Relaxed structures from a DFT study of the gas-phase ligand exchange NbH2Cl3 + BH3 → NbH3Cl2 + BH2Cl

They can include metastable forms and fragments. Learned potentials proposed many of the starting structures.

The reactants' complex (1 B, 3 Cl, 5 H and 1 Nb atoms, singlet), relaxed in ωB97X-D3(BJ):
10
pbc="F F F"
Nb 0.571 -0.565 -0.001
Cl 2.706 -1.368 0.277
Cl 0.522 -1.132 -2.21
Cl -0.291 -1.971 1.574
H 1.47 0.797 0.496
H -0.08 1.107 -0.788
B -1.084 0.892 -0.036
H -0.481 0.695 1.068
H -1.473 -0.245 -0.373
H -1.861 1.788 -0.005

An intermediate (1 B, 3 Cl, 5 H and 1 Nb atoms, singlet), relaxed in ωB97X-D3(BJ):
10
pbc="F F F"
Nb 0.671 -0.39 -0.262
Cl 2.478 -1.523 0.625
Cl 0.699 -1.26 -2.365
Cl -0.903 -1.248 1.458
H 1.689 0.895 0.183
H 0.573 1.072 -1.133
B -1.328 0.385 0.541
H -0.262 1.062 0.691
H -1.326 0.043 -0.658
H -2.291 0.964 0.919
